COOH on Pt(111) | rev-vdW-DF2 | shortest adsorbate-to-substrate O–Pt bond distance 2.24 angstrom | shortest adsorbate-to-substrate C–Pt bond distance 1.97 angstrom | maximum O-C bond length within the adsorbate 1.33 angstrom | oxygen–hydrogen bond length in the adsorbate 0.98 angstrom